First-principles data

Crystal; Space group; System; Theory; Computed lowest direct band-gap energy E_dir [eV]
RuSeTe; P213; (001) surface, 12.3 Å film; HISS; 1.969